Computed values

Cd4ZnSe2Te3 in R3m by HSE06 → computed electronic band gap 1.15 eV
UNi4Zn in F-43m, neutral U-on-Zn antisite, 24-atom cell by HSE06 → DOS near EF (about ±0.4 eV) 0.467 states/eV per atom, spin polarization P close to the Fermi level -5.53 %, net spin magnetisation per cell 13.68 Bohr magnetons, maximum spin magnetic moment on a single atom 1.470 Bohr magnetons